DFT results

Na3Cr2ZrSe6 in C2/m, #12; DFT-r2SCAN; E_f -1.23 eV/atom
Sr2Ge3O8 in P21/c; DFT-r2SCAN; E_f -2.33 eV/atom
CsMg2Zn2P3 in P-4m2; DFT-r2SCAN; E_f -0.63 eV/atom
NaTlB2Br8 in R-3, #148; r2SCAN+rVV10; E_f -0.83 eV/atom
SnV3O8 in P1, #1; r2SCAN+U; E_f -2.31 eV/atom
BaSrIn in I4mm, #107; DFT-r2SCAN; E_f -0.40 eV/atom
Sr3Pd4Bi2Sb2 in P-3m1, #164; r2SCAN+rVV10; E_f -0.76 eV/atom
PdPtZn2 in Fm-3m, #225; DFT-r2SCAN; E_f -0.61 eV/atom
Ca2AuSn2 in C2/m, #12; DFT-r2SCAN; E_f -0.78 eV/atom
PdPt3 in I4/mmm; DFT-r2SCAN; E_f -0.03 eV/atom
Eu3P2S8 in R-3c, #167; r2SCAN+rVV10; E_f -1.40 eV/atom
Ba2CeCu2S5 in C2/m; DFT-r2SCAN; E_f -1.77 eV/atom